DFT-PBEsol gives Ag₅HCl₄ (#139) (remark: doubtful: it relaxed to a cell whose proportions differ from the given one's by over 8%) a conduction-band effective mass of 0.26 m_e.

mBEEF gives KAuCdS2 (P2/c) a conduction-band effective mass of 0.48 m_e.